Computed values

Mg2ZrNi in P4mm by r2SCAN -> reflectivity for light of wavelength 450 nm 54 %, reflectivity for light of wavelength 550 nm 47 %, reflectivity for light of wavelength 633 nm 48 %, reflectivity for light of wavelength 650 nm 48 %
ZrPd2Pt5 in Fmmm by r2SCAN -> reflectivity for light of wavelength 450 nm 65 %, reflectivity for light of wavelength 550 nm 69 %, reflectivity for light of wavelength 633 nm 68 %, reflectivity for light of wavelength 650 nm 68 %
La8Ga2Sb in C2/m by r2SCAN -> reflectivity for light of wavelength 450 nm 60 %, reflectivity for light of wavelength 550 nm 63 %, reflectivity for light of wavelength 633 nm 64 %, reflectivity for light of wavelength 650 nm 64 %
Y3Ag4Si4 in Immm by r2SCAN -> reflectivity for light of wavelength 450 nm 39 %, reflectivity for light of wavelength 550 nm 41 %, reflectivity for light of wavelength 633 nm 46 %, reflectivity for light of wavelength 650 nm 47 %